Computed values

wurtzite AlN with Be on 16.7% of the cation sites and Ti on 16.7% of the cation sites, stress-free, one quasi-random Al32Be8Ti8N48 cell, lowest unconstrained path found for polarization reversal in 48 formula units by r2SCAN+rVV10 (remark: not checked against measurements) → ferroelectric switching barrier 61.6 meV per formula unit
wurtzite GaN with Ca on 16.7% of the cation sites and Hf on 16.7% of the cation sites, (0001) film at 0% biaxial strain, one quasi-random Ga32Ca8Hf8N48 cell, uniform polarization reversal through the layered hexagonal structure by DFT-r2SCAN (remark: not checked against measurements) → ferroelectric switching barrier 338.9 meV per formula unit, ΔE(reversed − initial), same dopant site occupancy -1.6 meV per formula unit, spontaneous polarization Ps (half the switched charge along c) 114.2 μC/cm²
wurtzite Al0.75Sc0.25N with oxygen substituted on 6.25% of anion sites and a compensating cation-vacancy concentration of 2.08% of cation sites, (0001) film at -1% biaxial strain, one quasi-random Al35Sc12N45O3 cell, lowest unconstrained path found for polarization reversal in 48 formula units by HSE06 on r2SCAN+rVV10 geometries (remark: not checked against measurements) → ferroelectric switching barrier 69.8 meV per formula unit
polar orthorhombic HfO2 (Pca2₁) with N on 3.12% of anion sites, charge-compensated by vacancies on 1.56% of O sites, (111) film at 0% biaxial strain, Hf32O61N2 cell, lowest unconstrained path found for polarization reversal in 32 formula units by DFT-r2SCAN (remark: not checked against measurements) → ferroelectric switching barrier 57.2 meV per formula unit
polar orthorhombic (Pca21) Hf0.5Zr0.5O2 with La on 6.25% of the cation sites and W on 3.12% of the cation sites, stress-free, one quasi-random Zr15Hf14La2WO64 cell, uniform polarization reversal with oxygen crossing the cation planes, through Pbcm by DFT (LDA) (remark: not checked against measurements) → ferroelectric switching barrier 137.8 meV per formula unit, ΔE(reversed − initial), same dopant site occupancy 2.8 meV per formula unit, spontaneous polarization Ps (half the switched charge along c) 67.4 μC/cm²
(Be, Ge)-codoped w-AlN with Be on 25% and Ge on 25% of cation sites, stress-free, one quasi-random Al24Be12Ge12N48 cell, lowest unconstrained path found for polarization reversal in 48 formula units by r2SCAN+rVV10 (remark: not checked against measurements) → ferroelectric switching barrier 91.6 meV per formula unit
Hf0.5Zr0.5O2 (polar orthorhombic Pca2₁) doped with Gd on 6.25% of the cation sublattice and charge-balanced by vacancies on 1.56% of O sites, (001) film at +2% biaxial strain, one quasi-random Hf15Zr15Gd2O63 cell, uniform polarization reversal with oxygen crossing the cation planes, through Pbcm by DFT-r2SCAN (remark: not checked against measurements) → ferroelectric switching barrier 166.9 meV per formula unit, ΔE(reversed − initial), same dopant site occupancy 5.4 meV per formula unit, spontaneous polarization Ps (half the switched charge along c) 71.2 μC/cm²
(Zn, Ti)-codoped w-AlN with Zn on 8.33% and Ti on 8.33% of cation sites, (0001) film at +3% biaxial strain, one quasi-random Al40Zn4Ti4N48 cell, lowest unconstrained path found for polarization reversal in 48 formula units by DFT-r2SCAN (remark: not checked against measurements) → ferroelectric switching barrier 66.2 meV per formula unit
(Zn, Si)-codoped w-AlN with Zn on 16.7% and Si on 16.7% of cation sites, (0001) film at -1% biaxial strain, one quasi-random Al32Zn8Si8N48 cell, uniform polarization reversal through the layered hexagonal structure by DFT-PBEsol (remark: not checked against measurements) → ferroelectric switching barrier 536.1 meV per formula unit, ΔE(reversed − initial), same dopant site occupancy 0.3 meV per formula unit, spontaneous polarization Ps (half the switched charge along c) 142.0 μC/cm²
Gd/F co-substituted polar orthorhombic ZrO2, Gd at 12.5% of the cation sublattice and F at 6.25% of the anion sublattice, stress-free, one quasi-random Zr28Gd4O60F4 cell, lowest unconstrained path found for polarization reversal in 32 formula units by DFT-r2SCAN (remark: not checked against measurements) → ferroelectric switching barrier 40.3 meV per formula unit
wurtzite GaN with 8.33% Cr on the cation sublattice, stress-free, one quasi-random Ga44Cr4N48 cell, lowest unconstrained path found for polarization reversal in 48 formula units by r2SCAN+rVV10 (remark: not checked against measurements) → ferroelectric switching barrier 111.4 meV per formula unit
polar orthorhombic (Pca21) Hf0.5Zr0.5O2 with Ga on 3.12% of the cation sites and P on 3.12% of the cation sites, stress-free, one quasi-random Hf15Zr15GaPO64 cell, lowest unconstrained path found for polarization reversal in 32 formula units by DFT-PBEsol (remark: not checked against measurements) → ferroelectric switching barrier 17.0 meV per formula unit
Hf0.5Zr0.5O2 (polar orthorhombic Pca2₁) doped with Sc on 12.5% of the cation sublattice and charge-balanced by vacancies on 3.12% of O sites, (001) film at -2% biaxial strain, one quasi-random Hf14Zr14Sc4O62 cell, lowest unconstrained path found for polarization reversal in 32 formula units by r2SCAN+rVV10 (remark: not checked against measurements; the polar phase is strongly distorted) → ferroelectric switching barrier 20.8 meV per formula unit
(Mg, Si)-codoped w-Al0.67Sc0.33N with Mg on 8.33% and Si on 8.33% of cation sites, stress-free, one quasi-random Al24Sc16Si4Mg4N48 cell, lowest unconstrained path found for polarization reversal in 48 formula units by DFT-r2SCAN (remark: not checked against measurements) → ferroelectric switching barrier 55.9 meV per formula unit
ZrO2 (polar orthorhombic Pca2₁) doped with La on 6.25% of the cation sublattice and charge-balanced by vacancies on 1.56% of O sites, (001) film at -1% biaxial strain, one quasi-random Zr30La2O63 cell, uniform polarization reversal with the polar and spacer layers swapping roles by DFT-PBEsol (remark: not checked against measurements) → ferroelectric switching barrier 29.3 meV per formula unit, ΔE(reversed − initial), same dopant site occupancy 25.7 meV per formula unit, spontaneous polarization Ps (half the switched charge along c) 40.5 μC/cm²
Hf0.75Zr0.25O2 (polar orthorhombic Pca2₁) doped with Gd on 6.25% of the cation sublattice and charge-balanced by vacancies on 1.56% of O sites, stress-free, one quasi-random Hf23Zr7Gd2O63 cell, lowest unconstrained path found for polarization reversal in 32 formula units by DFT (LDA) (remark: not checked against measurements) → ferroelectric switching barrier 46.4 meV per formula unit